Simulation summary

Calculations on NaFeO2 (R-3m) (+1.6% uniaxial strain along [0001]) with CHGNet 0.3.0 (machine-learned potential) yield a strain energy of 0.945 meV per atom and a uniaxial stress (tension positive) of 1.710 GPa.